Within rev-vdW-DF2, adsorbed CH2CN on NiSi(111) (mixed Ni/Si termination, Ni precoverage 2.6 nm⁻²) (surface cell area 1.16 nm²) is found to have a nearest surface Ni distance from adsorbate C of 2.06 Å, a nearest surface Si distance from adsorbate C of 1.94 Å, a nearest surface Si distance from adsorbate N of 1.80 Å, a r(C–H) within the adsorbate of 1.09 Å, an internal C-C bond length of the adsorbate of 1.39 Å and a r(C–N) within the adsorbate of 1.46 Å.